Relaxed structures from a DFT study of interstitial C near the interface of SiO2 on the polar faces of 4H-SiC (model 3)

They can include metastable forms and reference structures, such as a clean host or a free molecule. Learned potentials proposed many of the starting structures, and made any amorphous part.

A periodic cell (C92H8O62Si119, charge -2), relaxed in r2SCAN:
281
Lattice="11.0972 0 0 -0.4268 11.089 0 -0.2774 0.1456 26.3739" pbc="T T T"
C 8.018 0.778 0.646
C 4.109 4.486 0.583
C 3.259 7.473 0.56
C 5.496 9.634 0.649
C 0.025 0.041 0.723
C 5.016 1.514 0.672
C 1.945 2.172 0.724
C 10.115 3 0.7
C 7.119 3.751 0.652
C 1.141 5.209 0.715
C 6.3 6.696 0.732
C 9.284 5.954 0.763
C 0.319 8.161 0.763
C 8.496 8.971 0.793
C 2.403 10.398 0.816
Si 3.703 2.74 1.214
Si 2.851 5.728 1.245
Si 9.758 1.253 1.255
Si 6.723 2.015 1.291
Si 0.712 3.486 1.311
Si 8.835 4.23 1.3
Si 5.837 4.97 1.286
Si -0.118 6.444 1.344
Si 8.016 7.191 1.32
Si 5 7.928 1.277
Si 7.161 10.173 1.347
Si 4.176 10.873 1.262
Si 2.015 8.646 1.351
Si 10.215 9.433 1.385
Si 1.613 0.533 1.597
C 3.711 2.747 3.137
C 2.873 5.716 3.15
C 9.716 1.264 3.172
C 6.714 2.009 3.174
C 0.734 3.485 3.197
C 8.841 4.223 3.188
C 5.847 4.966 3.169
C -0.11 6.446 3.221
C 8.004 7.203 3.2
C 4.998 7.927 3.168
C 2.027 8.653 3.231
C 7.152 10.151 3.211
C 4.157 10.876 3.171
C 10.163 9.413 3.255
C 1.601 0.532 3.382
Si 6.29 0.286 3.832
Si 8.425 2.497 3.822
Si 5.424 3.243 3.806
Si 2.445 3.985 3.808
Si 10.552 4.721 3.841
Si 7.564 5.462 3.822
Si 4.572 6.201 3.813
Si 1.598 6.93 3.85
Si 6.714 8.42 3.828
Si 3.732 9.155 3.84
Si 3.332 1.035 3.868
Si 0.297 1.782 3.887
Si 9.713 7.682 3.86
Si 0.755 9.873 3.924
Si 8.865 10.642 3.854
C 6.292 0.282 5.716
C 3.319 1.03 5.746
C 8.423 2.499 5.714
C 5.43 3.242 5.701
C 2.451 3.979 5.702
C 10.56 4.721 5.725
C 7.567 5.463 5.712
C 4.579 6.201 5.701
C 1.602 6.934 5.731
C 9.708 7.681 5.741
C 6.716 8.416 5.712
C 3.732 9.159 5.724
C 8.853 10.638 5.736
C 0.305 1.776 5.757
C 0.748 9.888 5.786
Si 6.711 2.009 6.348
Si 8.852 4.229 6.35
Si 5.855 4.971 6.346
Si 1.595 0.542 6.387
Si 9.699 1.273 6.376
Si 3.729 2.756 6.365
Si 0.747 3.499 6.376
Si 2.877 5.699 6.353
Si -0.106 6.446 6.368
Si 7.998 7.188 6.361
Si 5.012 7.924 6.351
Si 2.031 8.655 6.39
Si 10.128 9.406 6.391
Si 7.144 10.136 6.365
Si 4.165 10.879 6.37
C 9.703 1.27 8.244
C 6.709 2.005 8.223
C 3.723 2.752 8.239
C 8.86 4.234 8.222
C 5.855 4.97 8.225
C 2.877 5.694 8.222
C -0.101 6.453 8.238
C 8.005 7.19 8.236
C 5.016 7.92 8.219
C 7.142 10.127 8.246
C 4.159 10.877 8.236
C 1.587 0.548 8.261
C 0.753 3.5 8.258
C 2.029 8.659 8.259
C 10.124 9.415 8.261
Si 7.147 3.738 8.844
Si 7.995 0.767 8.867
Si 4.991 1.515 8.883
Si 2.029 2.265 8.926
Si 10.138 2.994 8.874
Si 4.143 4.47 8.894
Si 1.178 5.231 8.905
Si 9.293 5.966 8.877
Si 6.298 6.7 8.877
Si 3.32 7.405 8.874
Si 0.3 8.182 8.899
Si 8.433 8.905 8.921
Si 5.427 9.637 8.892
Si 2.447 10.406 8.884
Si 10.553 11.133 8.921
C 7.989 0.755 10.732
C 10.143 2.988 10.745
C 7.156 3.737 10.705
C 9.317 5.971 10.749
C 3.323 7.389 10.72
C 2.433 10.426 10.739
C 4.98 1.507 10.761
C 2.029 2.271 10.831
C 4.137 4.467 10.779
C 1.176 5.242 10.794
C 6.307 6.704 10.75
C 0.288 8.205 10.763
C 8.442 8.899 10.827
C 5.418 9.63 10.776
C 10.54 11.147 10.823
Si 6.703 1.999 11.3
Si 8.881 4.244 11.32
Si 5.862 4.973 11.32
Si 2.04 8.666 11.31
Si 9.658 1.287 11.423
Si 0.739 3.523 11.416
Si 8.022 7.145 11.436
Si 4.985 7.902 11.439
Si 7.13 10.119 11.401
Si 4.128 10.851 11.426
Si 1.585 0.528 11.463
Si 3.749 2.757 11.488
Si 2.872 5.715 11.492
Si -0.074 6.498 11.454
Si 10.153 9.433 11.515
C 2.321 8.425 12.98
C 6.703 1.968 13.11
C 8.923 4.255 13.146
C 5.862 4.962 13.136
C 9.604 1.31 13.338
C 0.71 3.546 13.29
C 8.056 7.098 13.347
C 5.058 7.847 13.327
C 7.111 10.099 13.273
C 4.137 10.846 13.309
C 1.555 0.591 13.352
C 2.891 5.63 13.436
C -0.042 6.528 13.353
C 3.778 2.741 13.472
C 10.121 9.484 13.474
Si 6.27 0.296 13.798
Si 0.226 1.834 13.838
Si 3.314 0.979 13.95
Si 8.28 2.648 13.854
Si 5.638 3.278 13.898
Si 10.542 4.819 13.886
Si 7.544 5.263 13.876
Si 4.628 6.118 13.885
Si 6.759 8.315 13.863
Si 9.744 7.696 14.003
Si 8.751 10.671 13.969
Si 2.401 3.925 14.052
Si 1.704 7.047 14.056
Si 3.753 9.1 14.062
Si 0.652 10.11 14.345
C 1.937 8.907 14.403
C 7.171 3.718 15.111
O 6.431 0.531 15.419
O 0.06 1.96 15.449
O 10.286 4.947 15.534
O 4.814 5.908 15.518
H 9.734 7.663 15.487
O 6.875 8.196 15.493
O 3.311 0.837 15.582
O 8.482 10.739 15.613
O 2.031 3.684 15.696
O 1.755 6.633 15.725
O 4.451 9.15 15.663
O 0.595 10.608 15.963
H 7.188 3.706 16.195
Si 7.139 11.112 16.447
Si 0.964 2.733 16.531
Si 5.726 8.696 16.523
Si 2.254 0.3 16.68
Si 10.523 4.935 17.128
Si 4.772 6.033 17.112
Si 1.893 6.611 17.302
O 6.475 9.91 17.324
O 1.713 1.64 17.443
O 7.893 1.243 17.452
O -0.138 3.426 17.503
O 5.408 7.467 17.544
O 3.29 5.915 17.719
O 5.571 4.795 17.785
O 0.649 5.736 17.797
O 2.619 10.599 17.842
O 9.298 5.594 17.982
O 1.782 7.867 18.36
Si 7.616 1.656 18.957
O 7.07 3.169 19.108
Si 5.739 4.083 19.211
Si 9.608 6.304 19.422
Si 2.558 10.534 19.44
O 10.479 7.685 19.457
O 4.478 3.152 19.635
O 6.541 0.667 19.688
Si 0.909 8.204 19.685
O 9.017 1.559 19.773
O 3.838 9.624 19.89
O 1.163 9.806 19.895
O 8.159 6.691 20.015
O 3.061 0.92 20.132
O 5.954 5.222 20.344
O 10.365 5.178 20.337
O 5.87 7.878 20.517
Si 3.86 2.172 20.774
Si 6.753 6.554 20.775
Si 4.766 8.945 21.02
O 1.364 7.561 21.129
Si 6.29 0.598 21.296
Si 9.07 1.665 21.372
O 5.056 1.558 21.687
O 2.936 3.041 21.774
O 9.436 3.161 21.817
Si 10.345 4.492 21.79
O 5.568 10.162 21.755
O 10.145 0.639 21.996
O 7.627 1.209 21.982
O 3.797 8.148 22.032
O 2.836 5.69 22.091
Si 2.47 7.263 22.266
O 0.699 4.168 22.4
O 7.089 6.381 22.361
Si 2.299 4.257 22.611
O 9.628 5.532 22.78
O 8.724 9.624 23.235
Si 8.237 5.985 23.413
Si 9.495 11.039 23.43
O 2.01 7.579 23.833
O -0.136 10.987 24.103
O 2.679 4.192 24.204
O 8.657 7.267 24.288
O 9.026 0.818 24.449
Si 8.044 8.727 24.4
O 7.739 4.908 24.482
O 6.438 8.606 24.498
O 7.138 2.42 24.639
O 5.257 4.106 24.588
O 5.954 11.092 24.642
O 4.077 6.395 24.738
O 3.949 9.101 24.662
Si 3.158 7.718 25.026
Si 3.903 4.813 25.094
Si 7.586 0.982 25.171
Si 6.739 3.863 25.178
Si 5.374 9.665 25.171
Si 0.811 0.375 25.547
O 1.351 1.951 25.674
O 8.528 9.427 25.766
O 1.738 10.535 25.763
H 4.747 1.642 25.947
H 9.869 3.169 25.976
H 0.811 5.35 25.99
H 9.043 6.113 26.049
H 6.042 6.836 26.011
H 0.04 8.319 26.039

A periodic cell (C92H8O62Si119, charge -2), relaxed in r2SCAN:
281
Lattice="11.0972 0 0 -0.4268 11.089 0 -0.2774 0.1456 26.3739" pbc="T T T"
C 8.029 0.791 0.647
C 4.123 4.497 0.58
C 3.27 7.485 0.562
C 5.507 9.646 0.647
C 0.033 0.054 0.72
C 5.028 1.527 0.668
C 1.955 2.187 0.719
C 10.124 3.012 0.704
C 7.133 3.763 0.656
C 1.15 5.22 0.713
C 6.311 6.707 0.727
C 9.296 5.963 0.762
C 0.327 8.173 0.757
C 8.504 8.986 0.79
C 2.412 10.412 0.809
Si 3.714 2.751 1.213
Si 2.861 5.738 1.243
Si 9.768 1.265 1.26
Si 6.734 2.027 1.296
Si 0.721 3.498 1.314
Si 8.847 4.242 1.309
Si 5.85 4.981 1.287
Si -0.109 6.455 1.344
Si 8.029 7.201 1.315
Si 5.012 7.94 1.276
Si 2.022 8.66 1.347
Si 7.171 10.187 1.348
Si 4.186 10.888 1.258
Si 10.222 9.445 1.381
Si 1.624 0.549 1.592
C 3.721 2.757 3.134
C 2.881 5.726 3.143
C 9.726 1.276 3.178
C 6.724 2.02 3.179
C 0.74 3.497 3.199
C 8.851 4.235 3.196
C 5.858 4.977 3.167
C -0.103 6.457 3.219
C 8.018 7.212 3.194
C 5.01 7.94 3.161
C 2.032 8.667 3.222
C 10.166 9.424 3.248
C 7.162 10.169 3.209
C 4.167 10.891 3.163
C 1.612 0.55 3.374
Si 6.296 0.296 3.838
Si 8.435 2.508 3.83
Si 5.432 3.254 3.809
Si 2.453 3.992 3.804
Si 10.563 4.735 3.849
Si 7.573 5.474 3.826
Si 4.581 6.211 3.805
Si 1.605 6.941 3.843
Si 6.733 8.434 3.815
Si 3.74 9.172 3.827
Si 3.341 1.045 3.871
Si 0.308 1.793 3.894
Si 9.725 7.694 3.864
Si 0.754 9.895 3.909
Si 8.874 10.652 3.86
C 6.296 0.29 5.726
C 8.433 2.509 5.723
C 5.437 3.252 5.704
C 2.456 3.982 5.691
C 10.57 4.735 5.737
C 7.573 5.474 5.718
C 4.586 6.212 5.685
C 1.607 6.946 5.719
C 6.746 8.433 5.683
C 3.739 9.176 5.701
C 8.864 10.648 5.745
C 3.326 1.037 5.753
C 0.317 1.785 5.768
C 9.722 7.691 5.75
C 0.738 9.917 5.757
Si 5.855 4.983 6.348
Si 2.881 5.701 6.335
Si 5.042 7.946 6.3
Si 2.018 8.689 6.338
Si 1.607 0.546 6.405
Si 9.712 1.281 6.383
Si 6.717 2.018 6.353
Si 3.734 2.765 6.368
Si 0.757 3.508 6.382
Si 8.86 4.242 6.358
Si -0.09 6.461 6.387
Si 8.007 7.201 6.363
Si 10.141 9.415 6.405
Si 7.154 10.145 6.37
Si 4.166 10.881 6.386
C 5.057 7.946 8.128
C 6.714 2.015 8.229
C 3.726 2.761 8.245
C 8.866 4.246 8.233
C 5.848 4.982 8.231
C 2.874 5.692 8.197
C 8.009 7.2 8.242
C 2 8.699 8.165
C 1.608 0.54 8.295
C 9.716 1.276 8.253
C 0.76 3.505 8.265
C -0.085 6.465 8.274
C 10.146 9.414 8.29
C 7.154 10.136 8.252
C 4.158 10.874 8.264
Si 3.32 7.463 8.679
Si 7.145 3.755 8.843
Si 10.994 0.049 8.936
Si 8.006 0.776 8.868
Si 4.994 1.52 8.883
Si 2.034 2.267 8.929
Si 10.145 3.001 8.88
Si 4.13 4.487 8.901
Si 1.194 5.232 8.925
Si 9.297 5.982 8.887
Si 6.28 6.724 8.863
Si 0.36 8.193 8.933
Si 8.444 8.914 8.924
Si 5.433 9.631 8.912
Si 2.459 10.36 8.948
C 3.426 7.869 10.338
C 8.011 0.783 10.735
C 7.147 3.765 10.703
C 6.272 6.727 10.746
C 10.982 0.062 10.846
C 4.994 1.521 10.764
C 2.027 2.281 10.841
C 10.131 2.986 10.759
C 4.121 4.437 10.795
C 1.148 5.187 10.821
C 9.309 5.993 10.767
C 8.466 8.908 10.838
C 5.489 9.681 10.804
C 0.377 8.205 10.853
C 2.439 10.431 10.857
Si 6.717 2.026 11.286
Si 8.87 4.257 11.315
Si 5.833 5.002 11.312
Si 9.664 1.291 11.428
Si 0.716 3.491 11.432
Si 7.993 7.167 11.439
Si 4.935 7.921 11.425
Si 7.169 10.154 11.406
Si 4.175 10.875 11.412
Si 1.604 0.556 11.472
Si 3.753 2.744 11.483
Si -0.061 6.484 11.459
Si 2.119 8.636 11.539
Si 10.176 9.424 11.516
C 3.201 7.159 11.636
Si 2.802 5.49 11.688
C 6.713 2.014 13.098
C 8.907 4.274 13.143
C 5.84 5 13.129
C 0.703 3.51 13.333
C 7.164 10.14 13.284
C 4.195 10.895 13.313
C 1.588 0.598 13.364
C 9.608 1.314 13.351
C -0.055 6.5 13.374
C 8.027 7.126 13.377
C 5.09 7.95 13.353
C 3.783 2.762 13.491
C 10.156 9.47 13.489
C 2.072 8.788 13.565
C 2.839 5.578 13.657
Si 6.327 0.347 13.78
Si 0.224 1.795 13.867
Si 8.281 2.67 13.858
Si 5.635 3.314 13.896
Si 10.525 4.779 13.889
Si 7.523 5.285 13.88
Si 4.623 6.184 13.864
Si 6.769 8.392 13.899
Si 3.351 1.011 13.951
Si 9.724 7.69 14.009
Si 3.867 9.178 14.032
Si 8.79 10.68 14.003
Si 1.656 7.01 14.055
Si 0.795 10.004 14.13
Si 2.374 3.869 14.158
C 7.162 3.744 15.112
O 6.452 0.574 15.405
O 0.03 1.829 15.486
O 10.266 4.869 15.538
O 4.959 6.004 15.491
H 9.715 7.649 15.495
O 6.805 8.327 15.541
O 3.367 0.835 15.589
O 1.652 7.184 15.73
O 4.267 9.166 15.682
O 8.483 10.728 15.653
O 2.005 3.545 15.781
O 0.905 10.276 15.798
H 7.172 3.742 16.198
Si 5.611 8.78 16.537
Si 7.128 11.137 16.457
Si 2.338 0.161 16.633
Si 0.928 2.587 16.581
Si 10.533 4.876 17.122
Si 4.768 6.098 17.069
Si 1.859 6.733 17.251
O 6.338 10.004 17.335
O 1.622 1.404 17.425
O 7.911 1.257 17.466
O -0.109 3.379 17.548
O 3.23 5.933 17.483
O 0.667 5.755 17.633
O 5.298 7.559 17.564
O 5.53 4.885 17.817
O 2.705 10.528 17.837
O 9.335 5.538 18.009
O 1.811 7.841 18.444
Si 7.607 1.691 18.961
O 7.044 3.203 19.063
Si 5.72 4.12 19.213
Si 9.623 6.277 19.439
Si 2.576 10.528 19.438
O 10.492 7.662 19.459
O 4.466 3.175 19.626
O 6.538 0.698 19.695
Si 0.904 8.216 19.732
O 9.002 1.621 19.788
O 3.837 9.621 19.931
O 1.159 9.825 19.878
O 8.168 6.662 20.016
O 3.07 0.932 20.091
O 5.951 5.226 20.373
O 10.407 5.169 20.352
O 5.893 7.886 20.534
Si 3.854 2.183 20.76
Si 6.766 6.554 20.795
Si 4.78 8.943 21.048
O 1.347 7.611 21.186
Si 6.286 0.613 21.303
Si 9.057 1.696 21.39
O 5.039 1.563 21.681
O 2.924 3.05 21.753
Si 10.358 4.5 21.817
O 5.58 10.173 21.762
O 9.42 3.189 21.85
O 10.134 0.66 21.992
O 7.613 1.236 21.992
O 3.814 8.131 22.049
O 2.808 5.699 22.087
Si 2.47 7.274 22.298
O 0.7 4.15 22.436
O 7.11 6.387 22.375
Si 2.303 4.256 22.619
O 9.655 5.574 22.778
O 8.732 9.638 23.23
Si 8.262 5.999 23.428
Si 9.499 11.055 23.43
O 2.011 7.593 23.856
O -0.13 11.01 24.095
O 2.713 4.189 24.199
O 8.667 7.285 24.3
O 9.029 0.836 24.444
Si 8.048 8.745 24.399
O 7.784 4.903 24.483
O 6.442 8.618 24.486
O 7.136 2.429 24.64
O 5.289 4.146 24.583
O 5.963 11.103 24.64
O 4.08 6.41 24.732
O 3.957 9.114 24.663
Si 3.169 7.733 25.042
Si 3.925 4.828 25.096
Si 7.592 0.994 25.175
Si 6.762 3.876 25.184
Si 5.383 9.676 25.172
Si 0.818 0.393 25.544
O 1.356 1.969 25.668
O 8.524 9.453 25.761
O 1.745 10.553 25.755
H 4.763 1.659 25.943
H 9.875 3.181 25.979
H 0.817 5.359 25.988
H 9.057 6.111 26.049
H 6.052 6.846 26.006
H 0.045 8.328 26.033

A periodic cell (C92H8O62Si119, charge -2), relaxed in r2SCAN:
281
Lattice="11.0972 0 0 -0.4268 11.089 0 -0.2774 0.1456 26.3739" pbc="T T T"
C 4.119 4.485 0.591
C 3.27 7.474 0.576
C 0.033 0.04 0.724
C 8.023 0.776 0.654
C 5.024 1.512 0.683
C 1.955 2.171 0.729
C 10.122 3 0.704
C 7.127 3.752 0.661
C 1.15 5.21 0.72
C 6.307 6.698 0.744
C 5.506 9.633 0.662
C 9.291 5.955 0.775
C 0.328 8.162 0.771
C 8.505 8.975 0.809
C 2.413 10.395 0.817
Si 3.712 2.737 1.226
Si 9.764 1.251 1.259
Si 6.73 2.015 1.305
Si 0.72 3.485 1.316
Si 8.843 4.23 1.311
Si 5.846 4.971 1.301
Si 2.859 5.727 1.257
Si 8.024 7.192 1.335
Si 5.009 7.93 1.297
Si 4.183 10.872 1.278
Si -0.11 6.445 1.354
Si 2.023 8.647 1.367
Si 10.227 9.434 1.399
Si 7.168 10.173 1.367
Si 1.625 0.528 1.6
C 3.719 2.745 3.144
C 9.716 1.257 3.168
C 6.72 2.009 3.187
C 0.74 3.479 3.198
C 8.845 4.222 3.194
C 5.854 4.967 3.18
C 2.881 5.718 3.155
C -0.103 6.447 3.227
C 8.009 7.204 3.212
C 5.004 7.929 3.184
C 2.036 8.651 3.244
C 7.157 10.149 3.23
C 4.164 10.873 3.187
C 10.174 9.413 3.265
C 1.616 0.52 3.38
Si 6.295 0.285 3.85
Si 8.435 2.496 3.832
Si 5.43 3.244 3.82
Si 2.454 3.985 3.812
Si 10.557 4.722 3.843
Si 7.572 5.462 3.838
Si 4.58 6.203 3.827
Si 3.337 1.034 3.882
Si 0.301 1.76 3.872
Si 1.605 6.929 3.865
Si 9.719 7.683 3.872
Si 6.718 8.417 3.851
Si 3.736 9.154 3.865
Si 0.764 9.867 3.943
Si 8.874 10.636 3.869
C 6.295 0.283 5.736
C 0.303 1.731 5.719
C 8.432 2.498 5.724
C 5.435 3.246 5.713
C 2.455 3.982 5.696
C 10.565 4.722 5.717
C 7.574 5.463 5.728
C 4.586 6.206 5.71
C 1.607 6.935 5.742
C 9.711 7.683 5.747
C 6.716 8.413 5.737
C 3.321 1.031 5.763
C 3.734 9.159 5.754
C 0.758 9.876 5.808
C 8.861 10.626 5.751
Si 0.738 3.451 6.314
Si 1.598 0.53 6.406
Si 9.708 1.262 6.379
Si 6.719 2.015 6.355
Si 3.726 2.767 6.374
Si 8.868 4.233 6.363
Si 5.858 4.978 6.361
Si 2.886 5.708 6.368
Si -0.104 6.454 6.379
Si 8.009 7.188 6.381
Si 5.008 7.921 6.387
Si 2.034 8.644 6.43
Si 10.14 9.394 6.425
Si 7.153 10.133 6.375
Si 4.164 10.882 6.392
C 0.73 3.4 8.118
C 9.702 1.259 8.246
C 6.716 2.019 8.232
C 8.873 4.244 8.241
C 5.85 4.984 8.244
C 2.877 5.717 8.227
C -0.089 6.47 8.234
C 1.6 0.528 8.292
C 3.722 2.77 8.252
C 8.023 7.191 8.261
C 5.004 7.926 8.267
C 2.037 8.659 8.313
C 10.15 9.399 8.307
C 7.153 10.131 8.254
C 4.16 10.888 8.268
Si 7.155 3.763 8.841
Si 1.149 5.132 8.797
Si 8.003 0.774 8.862
Si 4.993 1.543 8.874
Si 2.013 2.284 8.908
Si 10.158 2.996 8.864
Si 4.106 4.498 8.902
Si 9.347 5.969 8.899
Si 6.311 6.715 8.877
Si 8.451 8.91 8.927
Si 5.444 9.65 8.891
Si 2.451 10.386 8.925
Si 10.553 11.133 8.933
Si 3.279 7.41 8.971
Si 0.35 8.152 8.995
C 1.006 4.666 10.431
C 7.971 0.767 10.735
C 7.168 3.785 10.705
C 4.989 1.57 10.757
C 2.052 2.164 10.826
C 10.059 2.904 10.753
C 4.12 4.538 10.8
C 9.369 6.026 10.792
C 6.342 6.74 10.762
C 5.476 9.705 10.776
C 2.478 10.401 10.816
C 10.955 0.108 10.85
C 1.367 5.989 10.857
C 3.436 7.573 10.864
C 0.305 8.4 10.905
C 8.451 8.931 10.85
Si 6.718 2.049 11.278
Si 8.92 4.268 11.301
Si 5.869 5.01 11.311
Si 1.61 0.503 11.444
Si 9.614 1.276 11.432
Si 0.674 3.296 11.391
Si 5.099 7.997 11.416
Si 7.157 10.164 11.396
Si 4.177 10.92 11.386
Si 3.719 2.806 11.45
Si 2.974 5.889 11.533
Si -0.081 6.699 11.535
Si 8.047 7.178 11.45
Si 2.073 8.719 11.502
Si 10.122 9.524 11.542
C 6.718 2.028 13.094
C 8.914 4.283 13.133
C 5.864 5.017 13.135
C 1.602 0.593 13.337
C 0.711 3.53 13.283
C 5.06 7.924 13.302
C 7.145 10.146 13.285
C 4.193 10.912 13.279
C 9.604 1.323 13.371
C 3.787 2.804 13.446
C 8.031 7.142 13.397
C 2.908 5.721 13.521
C -0.081 6.554 13.464
C 2.091 8.749 13.456
C 10.139 9.503 13.528
Si 6.322 0.368 13.771
Si 0.239 1.812 13.847
Si 3.356 1.049 13.911
Si 8.289 2.685 13.856
Si 5.645 3.328 13.885
Si 10.526 4.795 13.864
Si 7.547 5.292 13.884
Si 4.665 6.178 13.902
Si 6.756 8.392 13.878
Si 2.394 3.948 14.025
Si 3.863 9.191 13.973
Si 8.775 10.701 14.031
Si 1.657 7.028 14.062
Si 9.7 7.729 14.083
Si 0.804 10.011 14.087
C 7.17 3.753 15.112
O 6.419 0.592 15.397
O 3.425 0.87 15.545
O 0.103 1.86 15.469
O 10.241 4.831 15.521
O 4.958 5.999 15.518
O 6.726 8.323 15.515
H 9.638 7.737 15.571
O 4.224 9.178 15.623
O 2.045 3.66 15.678
O 1.768 7.246 15.715
O 1.014 10.259 15.747
O 8.441 10.736 15.674
H 7.183 3.747 16.197
Si 1.024 2.661 16.517
Si 5.548 8.797 16.516
Si 7.081 11.154 16.46
Si 2.405 0.191 16.593
Si 10.539 4.888 17.096
Si 4.747 6.098 17.096
Si 1.88 6.765 17.241
O 6.275 10.014 17.316
O 1.723 1.471 17.355
O 7.864 1.266 17.474
O 0.013 3.433 17.527
O 0.616 5.868 17.544
O 3.208 5.896 17.495
O 5.218 7.59 17.553
O 2.734 10.552 17.82
O 5.539 4.915 17.851
O 9.34 5.497 18.022
O 1.848 7.85 18.451
Si 7.587 1.694 18.977
O 7.044 3.212 19.086
Si 5.725 4.134 19.243
Si 9.636 6.266 19.439
O 10.511 7.652 19.444
Si 2.586 10.539 19.423
O 4.467 3.191 19.644
O 6.514 0.705 19.706
Si 0.917 8.224 19.728
O 8.988 1.602 19.79
O 1.162 9.838 19.846
O 3.836 9.625 19.929
O 8.18 6.661 20.013
O 3.074 0.942 20.078
O 5.961 5.237 20.401
O 10.425 5.171 20.36
O 5.905 7.899 20.519
Si 3.848 2.189 20.768
Si 6.78 6.571 20.803
Si 4.782 8.943 21.045
O 1.355 7.635 21.187
Si 6.272 0.615 21.317
Si 9.051 1.685 21.395
O 5.025 1.564 21.696
O 2.909 3.05 21.756
O 9.418 3.182 21.837
Si 10.355 4.493 21.822
O 5.572 10.174 21.767
O 10.122 0.646 21.999
O 7.603 1.239 21.996
O 3.825 8.116 22.041
O 2.787 5.697 22.087
Si 2.472 7.275 22.302
O 7.121 6.423 22.383
O 0.69 4.141 22.453
Si 2.292 4.255 22.63
O 9.643 5.565 22.777
O 8.735 9.622 23.245
Si 8.259 6 23.44
Si 9.496 11.044 23.441
O 2.017 7.594 23.859
O -0.13 11.004 24.099
O 2.706 4.186 24.206
O 8.675 7.274 24.321
O 9.021 0.824 24.45
Si 8.054 8.734 24.42
O 7.763 4.896 24.477
O 6.447 8.607 24.504
O 7.135 2.419 24.647
O 5.277 4.127 24.589
O 5.958 11.09 24.647
O 4.075 6.398 24.741
O 3.962 9.101 24.67
Si 3.919 4.817 25.11
Si 3.17 7.725 25.055
Si 7.585 0.982 25.186
Si 6.752 3.865 25.191
Si 5.384 9.664 25.189
Si 0.822 0.374 25.553
O 1.366 1.948 25.676
O 8.527 9.444 25.78
O 1.747 10.528 25.761
H 4.755 1.636 25.958
H 9.873 3.17 25.979
H 0.821 5.354 25.995
H 6.046 6.841 26.024
H 0.053 8.324 26.048
H 9.05 6.114 26.062
